When a neutral C interstitial in Ca6Zn5Sn [Immm] (24-atom cell, from the pure elements) is calculated with r2SCAN+D3(BJ)-ATM, the formation energy is 0.86 eV.